According to SevenNet-0+D3(BJ) (machine-learned potential), tetragonal K2TeO4 [No. 121] has an elastic tensor component C44 of 3.05 GPa, a ν (Hill average) of 0.418, a speed of sound (longitudinal, polycrystalline) of 3.099 km s⁻¹, a v_t (polycrystal) of 1.161 km s⁻¹ and a θ_D from the mean sound velocity of 132.3 K. At the PET-MAD-S 1.6 (machine-learned potential) level, trigonal Zn5CdS4Te2 [No. 156] shows an elastic tensor component C44 of 19.57 GPa, a ν (Hill average) of 0.316, a speed of sound (longitudinal, polycrystalline) of 4.379 km s⁻¹, a v_t (polycrystal) of 2.273 km s⁻¹ and a θ_D from the mean sound velocity of 265.4 K. At the PET-OMat-S (machine-learned potential) level, tetragonal Ni4Cr [No. 87] shows an elastic tensor component C44 of 148.9 GPa, a maximum zone-centre phonon frequency ω_max of the modelled cell of 283.2 cm⁻¹, a ν (Hill average) of 0.284, a speed of sound (longitudinal, polycrystalline) of 6.255 km s⁻¹, a v_t (polycrystal) of 3.434 km s⁻¹ and a θ_D from the mean sound velocity of 515.8 K. At the GGA-PBEsol level, CrFe4Pd [F-43m] (remark: doubtful) shows an elastic tensor component C44 of 130.2 GPa, a largest local magnetic moment (spin contribution) of 2.261 μ_B, a ν (Hill average) of 0.243, a speed of sound (longitudinal, polycrystalline) of 6.155 km s⁻¹, a v_t (polycrystal) of 3.587 km s⁻¹ and a θ_D from the mean sound velocity of 520.7 K. At the MACE-MPA-0 (machine-learned potential) level, tetragonal PdBaSiGe2 [No. 107] shows an elastic tensor component C44 of 36.93 GPa, a ν (Hill average) of 0.293, a speed of sound (longitudinal, polycrystalline) of 4.087 km s⁻¹, a v_t (polycrystal) of 2.210 km s⁻¹ and a θ_D from the mean sound velocity of 263.4 K. According to PET-OMAD-S (machine-learned potential), rhombohedral InAl3AsBi3 [No. 160] has an elastic tensor component C44 of 16.16 GPa, a ν (Hill average) of 0.313, a speed of sound (longitudinal, polycrystalline) of 3.344 km s⁻¹, a v_t (polycrystal) of 1.745 km s⁻¹ and a θ_D from the mean sound velocity of 185.4 K. At the PET-OMAD-S (machine-learned potential) level, tetragonal AuMoNb2 [No. 123] shows an elastic tensor component C44 of 68.26 GPa, a ν (Hill average) of 0.357, a speed of sound (longitudinal, polycrystalline) of 4.874 km s⁻¹, a v_t (polycrystal) of 2.299 km s⁻¹ and a θ_D from the mean sound velocity of 300.6 K. At the N12 level, cubic AlCuRuIr [No. 216] shows an elastic tensor component C44 of 144.8 GPa, a ν (Hill average) of 0.316, a speed of sound (longitudinal, polycrystalline) of 5.377 km s⁻¹, a v_t (polycrystal) of 2.788 km s⁻¹ and a θ_D from the mean sound velocity of 395.0 K. At the MACE-MPA-0 (machine-learned potential) level, tetragonal LiY4LaS8 [No. 82] shows an elastic tensor component C44 of 27.63 GPa, a maximum zone-centre phonon frequency ω_max of the modelled cell of 300.3 cm⁻¹, a ν (Hill average) of 0.315, a speed of sound (longitudinal, polycrystalline) of 5.238 km s⁻¹, a v_t (polycrystal) of 2.720 km s⁻¹ and a θ_D from the mean sound velocity of 327.7 K. At the PET-MAD-S 1.6 (machine-learned potential) level, tetragonal GaLiMg2S4 [No. 121] shows an elastic tensor component C44 of 31.71 GPa, a ν (Hill average) of 0.319, a speed of sound (longitudinal, polycrystalline) of 5.668 km s⁻¹, a v_t (polycrystal) of 2.920 km s⁻¹ and a θ_D from the mean sound velocity of 350.3 K. At the GGA-PBEsol level, tetragonal Zn2SrP2 [No. 139] shows an elastic tensor component C44 of 9.52 GPa, a ν (Hill average) of 0.335, a speed of sound (longitudinal, polycrystalline) of 4.463 km s⁻¹, a v_t (polycrystal) of 2.221 km s⁻¹ and a θ_D from the mean sound velocity of 276.8 K. According to PET-OMAD-S (machine-learned potential), ZrSiC2 [P63mc] has an elastic tensor component C44 of 27.91 GPa, a ν (Hill average) of 0.348, a speed of sound (longitudinal, polycrystalline) of 7.138 km s⁻¹, a v_t (polycrystal) of 3.450 km s⁻¹ and a θ_D from the mean sound velocity of 487.9 K. At the PET-MAD-S 1.6+D3(BJ) (machine-learned potential) level, rhombohedral ScNaSeTe [No. 160] shows an elastic tensor component C44 of 26.72 GPa, a ν (Hill average) of 0.215, a speed of sound (longitudinal, polycrystalline) of 4.218 km s⁻¹, a v_t (polycrystal) of 2.541 km s⁻¹ and a θ_D from the mean sound velocity of 285.6 K. At the SevenNet-0 (machine-learned potential) level, tetragonal TiFe4Si3 [No. 123] shows an elastic tensor component C44 of 84.98 GPa, a ν (Hill average) of 0.377, a speed of sound (longitudinal, polycrystalline) of 7.797 km s⁻¹, a v_t (polycrystal) of 3.463 km s⁻¹ and a θ_D from the mean sound velocity of 522.2 K. At the PET-OMat-S (machine-learned potential) level, K2RuO2F [P-3m1] shows an elastic tensor component C44 of 38.99 GPa, a ν (Hill average) of 0.290, a speed of sound (longitudinal, polycrystalline) of 5.476 km s⁻¹, a v_t (polycrystal) of 2.979 km s⁻¹ and a θ_D from the mean sound velocity of 405.2 K. At the SevenNet-0 (machine-learned potential) level, tetragonal Ru5TaSi4 [No. 123] shows an elastic tensor component C44 of 54.58 GPa, a ν (Hill average) of 0.402, a speed of sound (longitudinal, polycrystalline) of 5.916 km s⁻¹, a v_t (polycrystal) of 2.395 km s⁻¹ and a θ_D from the mean sound velocity of 340.1 K. According to PET-MAD-S 1.6 (machine-learned potential), hexagonal NbZrHf2N4 [No. 187] has an elastic tensor component C44 of 156.9 GPa, a ν (Hill average) of 0.193, a speed of sound (longitudinal, polycrystalline) of 6.565 km s⁻¹, a v_t (polycrystal) of 4.048 km s⁻¹ and a θ_D from the mean sound velocity of 590.6 K. According to r²SCAN, rhombohedral YLaO2 [No. 166] has an elastic tensor component C44 of 42.46 GPa, a ν (Hill average) of 0.308, a speed of sound (longitudinal, polycrystalline) of 5.524 km s⁻¹, a v_t (polycrystal) of 2.908 km s⁻¹ and a θ_D from the mean sound velocity of 351.5 K. According to MACE-MPA-0 (machine-learned potential), tetragonal Pt2TaMgSr [No. 119] has an elastic tensor component C44 of 27.81 GPa, a ν (Hill average) of 0.332, a speed of sound (longitudinal, polycrystalline) of 3.342 km s⁻¹, a v_t (polycrystal) of 1.677 km s⁻¹ and a θ_D from the mean sound velocity of 200.0 K. At the GGA-PBEsol level, hexagonal PbO [No. 194] shows an elastic tensor component C44 of 28.15 GPa, a ν (Hill average) of 0.338, a speed of sound (longitudinal, polycrystalline) of 3.657 km s⁻¹, a v_t (polycrystal) of 1.811 km s⁻¹ and a θ_D from the mean sound velocity of 233.3 K. According to PET-OMat-S (machine-learned potential), Sc2ZrGaC [P4/mmm] has an elastic tensor component C44 of 75.38 GPa, a ν (Hill average) of 0.187, a speed of sound (longitudinal, polycrystalline) of 6.864 km s⁻¹, a v_t (polycrystal) of 4.258 km s⁻¹ and a θ_D from the mean sound velocity of 533.1 K. At the Stillinger-Weber (force field) level, rhombohedral Zn3Cd2S3Te2 [No. 160] shows an elastic tensor component C44 of 27.19 GPa, a ν (Hill average) of 0.319, a speed of sound (longitudinal, polycrystalline) of 4.927 km s⁻¹, a v_t (polycrystal) of 2.540 km s⁻¹ and a θ_D from the mean sound velocity of 289.6 K. At the LDA level, cubic AlAuScLi [No. 216] shows an elastic tensor component C44 of 95.29 GPa, a ν (Hill average) of 0.245, a speed of sound (longitudinal, polycrystalline) of 5.178 km s⁻¹, a v_t (polycrystal) of 3.009 km s⁻¹ and a θ_D from the mean sound velocity of 397.2 K. At the MACE-MPA-0 (machine-learned potential) level, rhombohedral Ga3InZn2O8 [No. 166] shows an elastic tensor component C44 of 61.50 GPa, a ν (Hill average) of 0.310, a speed of sound (longitudinal, polycrystalline) of 6.435 km s⁻¹, a v_t (polycrystal) of 3.375 km s⁻¹ and a θ_D from the mean sound velocity of 499.2 K.